DFT results

PBEsol on HSE06 geometries gives a substitutional vanadium impurity in cubic diamond (C) (charge 0, spin 1/2, about D2d symmetry, nucleus: C with 4 C at 1.53 to 1.55 Å, 4.37 Å from the atom with the most spin, mean of 8 alike) (remark: not a gapped ground state in this method) an isotropic ¹³C hyperfine coupling a of 1.16 MHz, an axial ¹³C hyperfine coupling b (A∥ = a + 2b) of 0.23 MHz and a net spin on the atom (in its Voronoi cell) of 0.000 electrons.

r2SCAN on HSE06 geometries gives the Mg–Ti complex (Mg_Si–Ti_Si) in 4H-SiC (4H polytype, charge -1, spin 1/2, on the quasi-cubic site of Si and the quasi-cubic site of Si, about C1 symmetry, nucleus: C with 3 Si at 1.85 to 1.87 Å and 1 Mg at 2.18 Å, with the most spin) (remark: in a test radical the isotropic part was over 25% off the all-electron value) an isotropic ¹³C hyperfine coupling a of 80.6 MHz and an axial ¹³C hyperfine coupling b (A∥ = a + 2b) of 50.2 MHz.